Computed values

Formula & Symmetry & Functional & Result & experimental value \\
\hline
xenotime-type LaPO4 & - & HSE06 & computed least direct gap 7.29 eV & LaPO4 (P21/c): band gap = 8.7 eV \\
Li2LaMg & F-43m & r2SCAN & density 2.75 g/cm³; energy above competing phases 149 meV/atom; cohesive energy 2.11 eV/atom; states at Fermi level 1.29 per eV per atom & - \\